DFT results

formula	space group	system	functional	result
niobium sulfide (NbS₂)	R-3m, #166	ε_[1-100] = +4.5%, uniaxial	LDA	DOS near EF (about ±0.2 eV) 0.654 states/eV per atom; mean Fermi velocity ⟨vF⟩ 4.117 10⁵ m/s
Cs2InF5	P4/mmm	-	PBEsol	G_Hill 10.96 GPa; modulus of elasticity (Hill average) 28.04 GPa; single-crystal elastic constant C11 31.23 GPa; single-crystal elastic constant C12 5.50 GPa; single-crystal elastic constant C13 13.01 GPa
lead tin sulfide (Pb₃SnS₄)	Pmma, #51	-	r2SCAN	average volume per atom 26.5 Å³/atom
BiTlF6	R-3	-	r2SCAN	calculated bandgap energy 2.97 eV